Calculations on In_Cd-H_i in zinc blende CdTe in F-43m, No. 216 (charge 0, atom: Te with 3 Cd at 2.81 Å and 1 In at 3.57 Å, 2.5 Å from the defect) with r2SCAN meta-GGA yield a Bader charge of Te (ground state) of -0.59 e and a change in the Bader charge of Te (from the perfect crystal) of 0.01 e.
With r²SCAN+rVV10, we obtain for rhombohedral Bi2Te3 in R-3m, No. 166 (tetradymite-type) a Bader charge of Te (on the site beside 3 Bi) of -0.43 e, a Bader charge of Bi (on the site beside 6 Te) of 0.76 e and a Bader charge of Te (on the site beside 6 Bi) of -0.66 e.